Co4Pd3, (100) thin film, about 10 Å thick ({211} on the underlying cubic axes), with Ir for the outermost Pd by LDA → density of states N(E) averaged over approximately EF ± 0.2 eV 1.197 states/eV per atom, DOS spin polarization near EF -47.18 %, largest on-site spin moment 1.801 μ_B
HfTi3Si3Ge in Pm by r2SCAN → lattice parameter a 5.083 angstrom, lattice constant b 3.686 angstrom, c 6.667 angstrom